When Bi substituting for Ti in Ti3AuH3 (Pm-3n) (1 in 12) is calculated with PET-OMAD-S (machine-learned potential), the substitution energy is 2.72 eV.
When Nb substituting for Si in CdI2-type SiS2 (1 out of 9) is calculated with r2SCAN meta-GGA (remark: doubtful: it includes the strain energy of another functional's geometry), the substitution energy is -0.31 eV.
We ran r2SCAN meta-GGA on Ge substituting for Ga in GaTi4C2S (P-6m2, #187) (1 out of 4) and found that its substitution energy is -0.32 eV.
When Cl substituting for F in Ag2SrBaTe2F2 (P4mm, #99) (1 out of 8) is calculated with DFT (PBEsol), the substitution energy is 2.57 eV.
We ran r2SCAN meta-GGA on Ta substituting for Hf in HfTe3 (P21/m) (1 in 8) (remark: doubtful: it includes the strain energy of another functional's geometry) and found that its substitution energy is 1.51 eV.
We ran HSE06 hybrid DFT on Fe substituting for Ga in chalcopyrite CuGaSe2 (I-42d) (1 in 8) (remark: doubtful: it includes the strain energy of another functional's geometry) and found that its substitution energy is 0.89 eV.
We ran r2SCAN+rVV10 on Nb substituting for Zr (site 2 of 2) in Bi2Ni4Zr3Sb2 (Fmm2, #42) (1 out of 9) and found that its substitution energy is 1.71 eV.
We ran r2SCAN meta-GGA on Ta substituting for vanadium in Mo7V (P4/mmm, #123) (1 out of 4) and found that its substitution energy is -0.02 eV.
When In substituting for Cd in chalcopyrite CdGeAs2 (1 out of 10) is calculated with DFT (PBEsol) (remark: doubtful), the substitution energy is 0.30 eV.
When P substituting for S in SnZnCu2SSe3 (P1, #1) (1 out of 4) is calculated with r2SCAN+D3(BJ)-ATM, the substitution energy is 1.23 eV.
We ran vdW-DF2 on Ce substituting for La in ZnLa2BaS5 (I4/mcm, #140) (1 out of 8) (remark: doubtful: it includes the strain energy of another functional's geometry) and found that its substitution energy is 0.44 eV.
We ran HSE06 hybrid DFT on Bi substituting for Ga in GaTa2C MAX phase (P6_3/mmc, #194) (1 out of 8) and found that its substitution energy is 2.28 eV.